DFT results

crystal  symmetry  functional  remark  result
Ir2Zn3Sn5  P4/mmm  r²SCAN  the magnetic order is undecided  magnetic moment 0.0 μB per atom
Cs₂MnCl₆  Fm-3m, No. 225  r2SCAN+U+rVV10  -  calculated band gap 1.2 eV
Sc3AlCrN5  Cm  r²SCAN  -  volume 11 Å³ per atom
Na2YBe2Ni7Al12O36  Pm  r²SCAN  the magnetic order is undecided  magnetic moment 0.1 μB per atom
Ba₂FeCrO₅  P6₃/mmc, No. 194  r2SCAN+U  -  volume 15 Å³ per atom
CaLaFeO₄  P4/nmm, No. 129  HSE  -  formation energy -2.8 eV per atom
PdSi₃  P31m, No. 157  r²SCAN  -  density 4.50 g/cm³; energy above competing phases 108 meV/atom; cohesive energy 4.67 eV/atom; states at Fermi level 0.14 per eV per atom
InAlSn₃N₄  P3m1, No. 156  r2SCAN+rVV10  the magnetic order is undecided  largest atomic moment 0.29 μB; magnetisation 0.04 T; size of the spin polarisation at Fermi level 39 %; lead of parallel spins over the best other order 0.0 meV per magnetic atom
B4C  Cc  r²SCAN  -  magnetic moment 0.0 μB per atom
GaGe2Bi  I-42d  r2SCAN+rVV10  -  density 6.48 g/cm³; energy above competing phases 107 meV/atom; cohesive energy 3.31 eV/atom; states at Fermi level 0.07 per eV per atom
Ba2SiSb6  C2/m  r²SCAN  -  formation energy -0.5 eV per atom
Sr₃AsP  R3c, No. 161  r²SCAN  -  formation energy -1.3 eV per atom